Calculations on AuLiGa2 (Fm-3m) with LDA+SOC yield a density of states within about 0.2 eV of the Fermi level of 0.285 states/eV per atom and a mean Fermi velocity of 10.00 10⁵ m/s.